Calculated properties

formula	case	theory	monoclinic angle [degrees]	volume per cation site [Å³]	mean in-plane stress (positive if tensile) [GPa]
ZrO2 with the monoclinic P21/c structure, Sr acceptors on 3.12% of the cation sublattice, O-site vacancies (1.56%) providing charge compensation	in-plane cell vectors of the polar phase's (001) plane scaled by -3% biaxial strain, own orientation of lowest energy, one special quasi-random Zr31SrO63 cell	r²SCAN+rVV10	97.3	33.81	-13.4